DFT results

Q: What does r²SCAN give for Fe4Co8Ga3Ge in R-3m?
A: The average volume per atom is 11 Å3/atom.

Q: What does r²SCAN+U give for CaMoF6 in #148?
A: The average volume per atom is 16 Å3/atom.

Q: What does GGA-PBEsol give for Ti4SiN3 in P63/mmc?
A: The average volume per atom is 11 Å3/atom.

Q: What does r²SCAN give for YZr3Al8 in R3m?
A: The average volume per atom is 18 Å3/atom.